At the CHGNet 0.3.0 (machine-learned potential) level, monoclinic In6GaAs3Sb4 in Cm (remark: without LO-TO splitting) shows a highest zone-center phonon frequency of 155 cm⁻¹.
At the DFT-r2SCAN level, orthorhombic Cu2SiS2Te in Imm2 (at a pressure of 8 GPa) (remark: doubtful) shows a mean electronic relative permittivity of 9.041 and a long-wavelength refractive index (mean over directions) of 3.007.
At the PET-MAD-S 1.6 (machine-learned potential) level, orthorhombic TaNbSiGe in Pmm2 shows a shear modulus (Hill average) of 60.33 GPa, a Young's modulus (Hill average) of 161.6 GPa, a Poisson's ratio (Hill average) of 0.339, a longitudinal speed of sound in a polycrystal of 5.100 km/s, a transverse speed of sound in a polycrystal of 2.518 km/s and an elastic Debye temperature of 331.6 K.
According to r2SCAN+rVV10, trigonal ordered ZrTe0.25Se1.75 in P3m1 (remark: doubtful: it includes the strain energy of another functional's geometry) has a formation energy of -1.50 eV per atom.
According to rVV10, trigonal Re3Se4Te2 in P-3m1 (remark: doubtful: the cell is unstable against strain in DFT) has an elastic constant C11 of 19.23 GPa, an elastic constant C12 of 50.97 GPa, an elastic constant C13 of 33.65 GPa, an elastic constant C33 of 47.14 GPa and an elastic constant C44 of 12.10 GPa.
At the MACE-MPA-0 (machine-learned potential) level, orthorhombic Al2B3As3Sb2 in Imm2 (at a pressure of 8 GPa) shows a lowest optical phonon at the zone centre (negative if imaginary) of 37.66 cm⁻¹.
At the DFT-r2SCAN level, cubic magnesium silicide in Fm-3m (+2% biaxial (111) strain at constant perpendicular cell length) shows a mean distance to the nearest neighbour of 2.744 Å, a shortest distance from Si to its first shell of neighbours of 2.744 Å and a longest distance from Si to its first shell of neighbours of 2.787 Å.
According to DFT-HSE06, cubic Ba2ZnSeO6 in Fm-3m ((001) biaxial strain, ε = -1.2%) has a calculated smallest direct gap of 1.434 eV, an energy relative to the unstrained cell of 1.564 meV/atom and a mean in-plane stress, positive in tension of -1.640 GPa.
At the GAM level, tetragonal MnRe3Ga4Si4 in I4mm (ε_[110] = +3%, uniaxial) shows a volume of 13.1 Å³ per atom.
According to DFT-PBEsol, tetragonal Cs2PoBrCl5 in I4mm has a volume of 33.2 Å³ per atom.
At the DFT-PBEsol level, tetragonal NaAlS2 in I-4m2 shows a calculated smallest direct gap of 2.810 eV.
According to DFT-HSE06, Ti2AgH2 in I4/mmm (on the lattice of Ti2FeH2) has a calculated band gap of 0.00 eV.
According to PET-OMat-S (machine-learned potential), tetragonal Mn3Fe2 in P4/mmm has a bulk modulus of 190 GPa.
According to r2SCAN+D3(BJ), Ta2NbVS8 in Pmm2 (remark: without LO-TO splitting) has a highest zone-center phonon frequency of 404 cm⁻¹.
According to SCAN, orthorhombic aluminium niobate in Cmmm has a mean electron effective mass of 0.92 electron masses.
At the DFT-PBEsol level, hexagonal Na2AgCuTe2 in P-6m2 shows a formation energy of -0.44 eV per atom.